Calculated properties

Ba4Bi2N (space group I4/mmm) by r2SCAN+rVV10 → formation energy from the elements -1.03 eV per atom
KCdBSe3 (space group Cc) by r2SCAN+rVV10 → formation energy from the elements -0.69 eV per atom
Pb2SnTa4O13 (space group Cm) by GGA-PBEsol → formation energy from the elements -2.46 eV per atom
LaAlWO6 (space group P312) by r2SCAN meta-GGA → formation energy from the elements -3.07 eV per atom
Mn5Fe3Si16 (space group P4/mmm) by r2SCAN meta-GGA → formation energy from the elements -0.21 eV per atom
ordered Ge0.5Si0.5As (space group P3m1) by r2SCAN+rVV10 → formation energy from the elements -0.05 eV per atom
ScOI (space group I4/m) by r2SCAN+rVV10 → formation energy from the elements -2.71 eV per atom
Zn2BeO3 (space group Cmc21) by r2SCAN meta-GGA → formation energy from the elements -2.06 eV per atom